Simulation summary

Task: estimate the MACE-MPA-0 (machine-learned potential) result for a (110)-oriented surface of LiPdGa2 (Fm-3m, no. 225) (t_film = 6.6 Å).
Answer: surface formation energy 0.7 J m-2

Task: estimate the DFT-PBE result for a (001)-oriented surface of orthorhombic lanthanum titanium trioxide (Pnma, no. 62) (t_film = 8.3 Å) (remark: doubtful: it includes the strain energy of another functional's geometry).
Answer: surface formation energy 1.2 J m-2

Q: What does PET-MAD-S 1.6 (machine-learned potential) give for the (100) surface of VWMoSi6 (Fmm2) (6.7 Å film)?
A: The surface formation energy is 2.3 J m-2.

Q: What does DFT-PBEsol give for a (10-10)-oriented surface of tantalum nitride (TaN) (P63/mmc, no. 194) (t_film = 7.5 Å)?
A: The surface formation energy is 2.5 J m-2.

Q: What does DFT-PBE give for a (100)-oriented surface of ZrGa3 (I4/mmm, no. 139) (t_film = 9.7 Å)?
A: The surface formation energy is 1.4 J m-2.

Task: estimate the SevenNet-0 (machine-learned potential) result for a (11-20)-oriented surface of GaAlPSb (R3m, no. 160) (t_film = 6.2 Å).
Answer: surface formation energy 0.5 J m-2

Q: What does DFT-PBEsol give for a (11-20)-oriented surface of WMoC (P3m1, no. 156) (t_film = 6.1 Å)?
A: The surface formation energy is 3.5 J m-2.

Task: estimate the DFT (LDA) result for a (0001)-oriented surface of gray antimony (Sb) (t_film = 14.7 Å).
Answer: surface formation energy 0.3 J m-2

Task: estimate the DFT-PBE result for a (100)-oriented surface of TiMo (Cmmm, no. 65) (t_film = 4.8 Å).
Answer: surface formation energy 2.4 J m-2

Q: What does DFT-PBE give for a (110)-oriented surface of cubic aluminum arsenide (t_film = 18.1 Å) (remark: doubtful: it includes the strain energy of another functional's geometry)?
A: The surface formation energy is 0.8 J m-2.

Q: What does DFT-PBEsol give for a (11-20)-oriented surface of calcium zirconate (CaZrO3) (P3m1, no. 156) (t_film = 3.5 Å) (remark: doubtful: it includes the strain energy of another functional's geometry)?
A: The surface formation energy is 1.0 J m-2.

Q: What does PET-OMat-S (machine-learned potential) give for a (100)-oriented surface of SnSi2CGe2 (Imm2, no. 44) (t_film = 5.6 Å)?
A: The surface formation energy is 1.0 J m-2.